{"compound": "film of fcc Ag(100) on cubic Cu3TaS4(100), lattice match 4", "method": "r2SCAN+rVV10", "shortest interfacial contact distance [angstrom]": 2.57, "dipole potential step across the interface [eV]": -0.335}
{"compound": "Fm-3m CoSi2(111) on P42/mnm SnO2(100)", "method": "r2SCAN+rVV10", "shortest interfacial contact distance [angstrom]": 1.63, "dipole potential step across the interface [eV]": -1.21}
{"compound": "film of cubic TiN(100) on rhombohedral LiNbO3(11-20)", "method": "r2SCAN+rVV10", "shortest interfacial contact distance [angstrom]": 1.93, "dipole potential step across the interface [eV]": -1.52}
{"compound": "P63/mmc Cr2AlC(0001) on F-43m BAs(110)", "method": "r2SCAN+rVV10", "shortest interfacial contact distance [angstrom]": 2.03, "dipole potential step across the interface [eV]": -0.267}
{"compound": "film of cubic SrTl(110) on tetragonal InGaP2(100) [zincblende (110)], lattice match 3", "method": "r2SCAN+rVV10", "shortest interfacial contact distance [angstrom]": 2.92, "dipole potential step across the interface [eV]": -1.50}
{"compound": "P63/mmc Nb2GaC(0001) on R-3c AlF3(0001)", "method": "r2SCAN+rVV10", "shortest interfacial contact distance [angstrom]": 2.13, "dipole potential step across the interface [eV]": -1.96}
{"compound": "Fm-3m Pd(100) on Fm-3m Tl2PtCl6(100), fit 3", "method": "r2SCAN+rVV10", "shortest interfacial contact distance [angstrom]": 2.41, "dipole potential step across the interface [eV]": 0.323}
{"compound": "film of tetragonal Mo3B2(201) on cubic CoO(100)", "method": "r2SCAN+rVV10", "shortest interfacial contact distance [angstrom]": 2.03, "dipole potential step across the interface [eV]": 1.05}